First-principles data

Zr₃SSeTe₄ in P3m1, +1% (0001) biaxial strain by r2SCAN+rVV10 => lowest ω_opt(Γ) (< 0 if imaginary) 18.94 cm⁻¹
GaBF₄ in I-42m by r2SCAN meta-GGA => enthalpy of formation -2.61 eV/atom
Hg₂BeSe₃ in Cmc2₁ by r2SCAN meta-GGA => atomic volume 24.5 Å³ per atom
Mo₂W₂ZrC₅ in P3m1, with the lattice vectors of TaW₂Mo₂C₅ by DFT (PBEsol) => intrinsic resistivity at 300 K 21.8 μΩ cm
MoFe3Si2 in P4/mmm by MS-B86bl => atomic volume 11.1 Å³ per atom
PtCa₂O₄ in Pbam by HSE06 hybrid DFT => theoretical direct gap Eg,dir 3.251 eV
Ta₂ZrHfGe₂ in I4mm, +1% uniaxial deformation along [110] by DFT (PBEsol) => near-Fermi-level density of states (DOS, window half-width ≈ 0.2 eV) 0.463 states/eV per atom, energy relative to the unstrained structure 1.890 meV atom⁻¹, uniaxial stress (tension positive) 3.183 GPa
BiRb₃F₆ in R3 by HISS => theoretical band-gap energy 6.88 eV